Simulation summary

At the PBEsol ΔSCF on r²SCAN+rVV10 geometries level, a Cl atom (bonded to Mo, and to 3 Co of the surface) of intact adsorbed MoOCl4 on pristine cobalt (0001) substrate (coverage 1.19 per nm²) (remark: its lab check passed, but had no case like this; at best metastable, as a reacted form is lower) shows a BE(Cl 2p3/2) relative to the Fermi edge with single-line experimental calibration of 198.88 eV.